DFT-PBEsol gives ZnSiO3 (zinc metasilicate) (Cm) a shortest interatomic distance involving Zn of 1.825 Å.